Calculated properties

formula  symmetry  observed  functional  remark  result
Mn4 Pd5 Pt1  C2/m  -  r2SCAN  -  plasma frequency 3.25 eV; rms Fermi velocity 4.20 ×10⁵ m/s; resistivity times mean free path 22.8 ×10⁻¹⁶ Ω m²; lowest plasma frequency 2.70 eV; highest plasma frequency 3.69 eV; resistivity times mean free path along best axis 19.3 ×10⁻¹⁶ Ω m²
Na1 O4 Pb1 Pd1  C2/c  -  r²SCAN shifted to the HSE06 gap  -  computed onset above band gap 0.32 eV; onset of direct absorption at 10 per μm 2.20 eV; direct absorption at 589 nm 3.9 per μm; efficiency of an ideal solar cell 0.5 μm thick by direct absorption 18.7 %
Br5 Rb3 Zn1  Pnma  -  r²SCAN+rVV10  -  field gradient Vzz (Zn) 1.16 ×10²¹ V/m²; field gradient's asymmetry (Zn) 0.75; quadrupole coupling size (Zn) 3.43 MHz; highest NQR line (Zn) 0.946 MHz
Co1 Ta8  I4/mmm  -  r2SCAN  -  states at the Fermi level 0.87 per eV per atom
Au4 Bi1 Sn1  F-43m  -  r2SCAN  metallic, and in good metals electrons carry most of the heat  bulk over shear modulus 6.93; longitudinal sound speed 2.93 km/s; transverse sound speed 1.02 km/s; mean sound speed 1.16 km/s; Debye temperature 125 K; minimum lattice thermal conductivity 0.36 W/(m K)
α-strontium disilicide  -  bulk modulus 50.3 GPa (SrSi2 type)  r2SCAN  -  bulk modulus 63 GPa
Fr2PoBr4Cl2  I4/mmm  -  r²SCAN+rVV10 shifted to the HSE06 gap  -  refractive index at 589 nm (across c) 2.22; refractive index at 589 nm (along c) 2.05
L12 MnZn3  -  -  r2SCAN  -  log moment slope with log volume 0.80; hydrostatic bulk modulus 94.8 GPa